Calculated properties

crystal; symmetry; system; method; remark; result
wurtzite aluminium nitride; -; carbon–yttrium defect pair (C_{N}–Y_{Al}), lowest formation energy configuration for each q; DD-r2SCAN; not checked against measurements; "relaxation volume in charge state 0 15.5 Å^3; biaxial strain coefficient of the formation energy, (001) plane, tensile strain positive, charge state q = 0 -437 meV/%; ∂E_form/∂ε for [100] uniaxial loading with free lateral relaxation, tensile strain positive, charge 0 -156 meV/%"
surface reaction SiHCl3* → SiCl3* + H* on silicon-terminated Mo3Si(110) precovered with 3.0 CO/nm²; -; in-plane cell area 1.35 nm²; harmonic transition-state theory on rev-vdW-DF2; "this method missed its lab check on clean surfaces' barriers; any barrier to entering the layer is left out; may be too fast, as any rise to the separated fragments isn't counted"; decadic logarithm of the reactive sticking coefficient at 300 °C in the absence of blocking by the layer -0.3
vitreous As2Se3; -; one NH3 molecule, at rest in the lowest-energy site of one cell, centered 1.93 Å from the nearest atom of the pristine glass, shortest contact N–As 2.05 Å; r2SCAN+rVV10; "a learned potential made the glass; bonds of the glass change"; "highest harmonic frequency from the guest-only partial Hessian 3410 cm^-1; 2nd highest guest harmonic frequency in the frozen-host approximation 3280 cm^-1; 3rd highest harmonic vibrational wavenumber of the guest in the rigid glass 3190 cm^-1; guest harm. vib. freq. (4th highest, glass fixed) 1570 cm^-1; guest harm. vib. freq. (5th highest, glass fixed) 1560 cm^-1; guest harm. vib. freq. (6th highest, glass fixed) 1270 cm^-1"
A-type lanthanum sesquioxide; -; native oxygen interstitial (O_{i}), M_tot = 1 μ_B at q = -1, M_tot = 0 μ_B at q = -2; r2SCAN + one-dimensional multiphonon theory with HSE06 coupling; "one charge is never the lowest (negative U); the host also self-traps holes; from an extrapolated curve; near or past the s-wave limit, so it only shows fast capture; depends on where the coupling is taken; such values missed their lab check badly, and real capture can be far faster"; direct multiphonon hole capture cross-section at 300 K, charge state -2 4e-14 cm²
dimerized (100) surface of Si0.5Ge0.5 with (2×1) periodicity and one hydrogen atom adsorbed on each dimer atom; -; "C atom (in C4H10AlO; bonded to H, O and 2 C) of the adsorbed product of the step Si-H* + AlMe2(OiPr) → Si-AlMe(OiPr)* + CH4, 0.82 nm⁻² coverage"; r2SCAN on r2SCAN+rVV10 geometries; "one random arrangement of the alloy; the product may have lower forms"; "Bader effective charge of carbon in the ground state 0.58 e; C Bader charge (core-hole state, incl. hole charge) -0.54 e; adsorbate's uptake of Bader electrons in response to core ionisation (overstates the charge transfer) 0.14"
scission by HF(aq) with H3PO4(aq) of the Si–N bond in the Si(NHSiH3)2(NH2)-NH2 cluster model of SiN_x; -; associative route in 1 M pre-associated etchant with 3 extra explicit solvent waters; B3LYP-D4/C-PCM; "this method missed its lab check; ωB97M-V's Si-N barriers are far below those from measured etch rates"; free-energy increase ΔG at 25 °C between the two states identified by ωB97M-V as setting the barrier 40.7 kJ mol⁻¹
a-In-Zn-O (cation ratio In:Zn = 5:1); -; "O atom (bonded to 3 In; 3.34 Å from the defect) at an O vacancy holding two H (charge 0; as two H on metals; the missing O was bonded to 3 In; nearest metals In at 1.8 Å, In at 2.3 Å, In at 2.4 Å, In at 3.1 Å and In at 3.3 Å)"; DFT-r2SCAN; "such values missed their lab check; a learned potential made the glass"; "nuclear quadrupole coupling constant C_Q of ¹⁷O 4.82 MHz; ηQ 0.41"
amorphous In-Ga-Zn oxide (In:Ga:Zn = 3:2:1); -; "Ga atom (neighbours O at 1.81, 1.82, 1.82 and 2.01 Å; nearest metal In at 2.85 Å; 2.9 Å from the defect) at an O vacancy (charge +2; the missing O was bonded to 1 In, 2 Ga and 1 Zn; nearest metals Zn at 2.4 Å, Ga at 2.5 Å, In at 2.8 Å, Ga at 2.9 Å and Ga at 3.5 Å)"; DFT-r2SCAN; "such values missed their lab check; a learned potential made the glass"; "NQCC C_Q for Ga-71 30.7 MHz; ηQ 0.25"
baddeleyite (zirconium(IV) oxide); -; zirconium-site titanium (Ti_{Zr}), M_tot = 0 μ_B at q = 0, M_tot = 1 μ_B at q = -1; DFT-r2SCAN; "the host also self-traps holes; such energies were too low in their lab check"; vertical PL energy, valence band hole captured by the defect at q = -1 2.47 eV
cluster of 4 cobalt atoms on a silanized, (101)-oriented α-cristobalite SiO2 substrate with 2.4 trimethylsilyloxy and 2.4 OH groups per square nanometre; -; adsorbed without reacting with the surface; r2SCAN+rVV10; "this method missed its lab check; may include a change of the surface itself; an atom lies within the surface; rests on an intact structure that is metastable against reacting with the surface; the flat form isn't level"; total energy difference, heaped or upright configuration minus flat-lying configuration -0.77 eV
a 4-atom Nb cluster on bare NiAl(110); -; unreacted with the surface; r2SCAN+rVV10; this method missed its lab check; total energy difference, heaped or upright configuration minus flat-lying configuration 1.54 eV
bilayer of GaSe-type GaInS2 (S-In-Ga-S from the bottom) on PtSe2 in AbC CaaC stacking; -; stacking written from the bottom layer up, anion sites capitalized, lattice mismatch fully accommodated by strain; rev-vdW-DF2; "not checked against measurements; sensitive to the choice of valence shells"; "energy relative to AbC AbbA stacking 80.36 meV per unit cell; distance from the top atomic plane of the lower layer to the bottom atomic plane of the upper layer 3.655 Å"
Si(110) surface with all other surface sites capped by H; -; reaction BH3(g) → BH2* + H* (dissociative adsorption) at two top atoms that face each other across a trough (bare Si and bare Si), A = 1.25 nm² per surface cell; r2SCAN+rVV10; -; "length of the newly formed B-Si bond in the product 2.06 Å; length of the newly formed H-Si bond in the product 1.61 Å"
monoclinic HfO2; P21/c; C on O's site next to Si on Hf's site, on the O site with 4 Hf neighbours at a mean 2.20 Å, net spin 1 μB at charge -1 and 0 μB at charge -2; DFT-HSE06; "one charge is never the lowest (negative U); such energies were too low in their lab check"; "vertical emission energy for radiative electron capture at charge state -1 1.26 eV; E_abs for electron photoemission to the conduction band from q = -2 (vertical) 3.42 eV"
Si2H6(a) → SiH3SiH2(a) + H(a) on Si-terminated NbSi2(10-12) predosed to a coverage of 6.5 Br atoms/nm²; -; in-plane cell area 1.53 nm²; harmonic transition-state theory on r2SCAN+rVV10//rev-vdW-DF2; "the same calculation in rev-vdW-DF2 missed its lab check on clean surfaces' barriers; the saddle has no imaginary mode on a rigid slab; the surface itself rearranges; any barrier to entering the layer is left out; DFT didn't follow the whole path"; decadic logarithm of the reactive sticking coefficient at 300 °C in the absence of blocking by the layer -7.9
bare Ta(110); -; ordered monolayer of the carboxylic acid C13H23F3O2 (R-COOH → RCOO* + ½ H2, R = 12,12,12-trifluorododecyl), 4.35 molecules per nm², 1 per cell; rev-vdW-DF2; not checked against measurements; WF of the uncoated surface 4.98 eV